Computed values

[RPBE//rev-vdW-DF2] surface decomposition of CH3C* to CH2C* + H* on the Si termination of CoSi2(111): activation energy (E_a) relative to the adsorbed reactant state = 1.03 eV
[PBE0-D3(BJ) on r2SCAN+rVV10 geometries] amorphous Si4O5N2, reaction Si-N + NH3 → Si-NH2 + H-N of one molecule with one Si-N bond, mean over 3 typical bonds (remark: barely checked against measurements; a learned potential made the glass; probably about 0.2 eV too low, to judge by coupled cluster on molecules; at some sites the attacked bond doesn't fully break; at some sites a higher saddle may lie on the way): E_TS (vs. free gas + empty glass) = 2.17 eV